α-Al2O3 (R-3c), defect pair of H at an interstitial site and substitutional F on the O site, charge 0, atom: Al with 1 H at 1.73 Å, 5 O at 1.85 to 2.11 Å and 1 F at 2.16 Å, 1.7 Å from the defect by r²SCAN -> QTAIM atomic charge of Al in the ground state 2.49 e, Δq_Bader(Al) relative to the pristine bulk -0.02 e